Within rev-vdW-DF2, Mo2V2S4Te3Se (Pm) is found to have a mass per unit volume of 5.914 g/cm3, a ⟨d_NN⟩ of 2.478 Å, an a-axis length of 5.765 Å, a b-axis length of 3.329 Å, a cell length c of 13.07 Å and an angle β between the conventional lattice vectors a and c of 98.41 degrees.
Fe4SiGe3 (R3) was studied in DFT (r2SCAN), where its mass per unit volume equals 7.899 g/cm3, its ⟨d_NN⟩ equals 2.328 Å, its mean bond length at the Si site for 13-fold coordination equals 2.644 Å and its mean bond length at the Ge site for 13-fold coordination equals 2.659 Å.
B2Si2Ge2AsP (P-4) was studied in DFT (r2SCAN), where its mass per unit volume equals 4.143 g/cm3, its ⟨d_NN⟩ equals 2.126 Å, its a-axis length equals 5.106 Å, its cell length c equals 10.11 Å, its mean bond length at the As site for 4-fold coordination equals 2.405 Å and its mean bond length at the P site for 4-fold coordination equals 2.349 Å.
Within DFT (r2SCAN), InCdIrSr2 (Cm) is found to have a mass per unit volume of 6.864 g/cm3, a ⟨d_NN⟩ of 2.915 Å, an a-axis length of 11.82 Å, a b-axis length of 4.390 Å, a cell length c of 12.10 Å and an angle β between the conventional lattice vectors a and c of 113.6 degrees.
Pt4Rh3 (Fmmm) was studied in DFT-PBEsol, where its mass per unit volume equals 17.97 g/cm3, its ⟨d_NN⟩ equals 2.695 Å and its mean bond length at the Pt site for 12-fold coordination equals 2.749 Å.
Within DFT (r2SCAN), AuRhSr3Ba (Pmm2) is found to have a mass per unit volume of 5.432 g/cm3, a ⟨d_NN⟩ of 3.139 Å, an a-axis length of 5.181 Å, a b-axis length of 5.424 Å, a cell length c of 7.614 Å and a mean bond length at the Sr site for 10-fold coordination of 3.576 Å.
Within r²SCAN+D3(BJ), ZrTiSe4 (P2/m) is found to have a mass per unit volume of 5.319 g/cm3, a ⟨d_NN⟩ of 2.590 Å, a mean bond length at the Ti site for 6-fold coordination of 2.575 Å and a mean bond length at the Zr site for 6-fold coordination of 2.668 Å.
Bi4Pd8AgY3 (I4/mmm) was studied in DFT (r2SCAN), where its mass per unit volume equals 10.44 g/cm3, its ⟨d_NN⟩ equals 2.942 Å, its a-axis length equals 7.158 Å, its cell length c equals 12.79 Å, its mean bond length at the Y site for 14-fold coordination equals 3.156 Å and its mean bond length at the Ag site for 14-fold coordination equals 3.172 Å.